GW (G0W0@PBE) gives SnGeO4 in P2/c (-3.6% biaxial strain in the (100) plane) a calculated minimum direct band gap of 3.858 eV.